At the r²SCAN level, hexagonal Y3InN4 (P6_3/mmc) shows a formation energy of -1.3 eV/atom.
At the r²SCAN+rVV10 level, GaTiO2(AsO4) (P-1) shows a formation energy of -2.2 eV/atom.
According to r²SCAN, hexagonal BeO (P6_3/mmc) has a formation energy of -2.8 eV/atom. In experiments on BeO (bromellite, P63mc), the formation enthalpy is -609.4 kJ/mol (298.15 K).
At the r²SCAN level, monoclinic Ba3Sb2P4 (P2_1) shows a formation energy of -0.9 eV/atom.
According to r²SCAN, orthorhombic Sr2InAlO5 (Pnma) has a formation energy of -2.8 eV/atom.
According to r²SCAN+D4, Zr3As2Se4 (Immm) has a formation energy of -1.4 eV/atom.
According to r²SCAN+rVV10, monoclinic OsSb2O7 (Cc) has a formation energy of -1.3 eV/atom.
At the r²SCAN+rVV10 level, rhombohedral Ag13Au3Te6S2 (R32) (ISPIN = 1) shows a formation energy of -0.1 eV/atom.
At the r²SCAN+rVV10 level, orthorhombic HfTa2O7 (P2_12_12_1) shows a formation energy of -3.3 eV/atom.
At the r²SCAN+rVV10 level, CsCoBr3 (P63/mmc) shows a formation energy of -1.2 eV/atom.
According to r²SCAN, tetragonal Pd8Pb (I4/mmm) has a formation energy of -0.1 eV/atom.
According to r²SCAN, rhombohedral Mo2O3 (R-3c) has a formation energy of -1.9 eV/atom.
According to r²SCAN+rVV10, monoclinic In2MoO6 (P2/c) has a formation energy of -2.0 eV/atom.
At the r²SCAN+rVV10 level, antiperovskite Ca3BiN (Pm-3m) shows a formation energy of -1.3 eV/atom.
At the r²SCAN level, rhombohedral SrRu2SiBi2 (R-3m) shows a formation energy of -0.2 eV/atom.
At the r²SCAN+rVV10 level, CuNbO3(CO2) (P4mm) shows a formation energy of -1.6 eV/atom.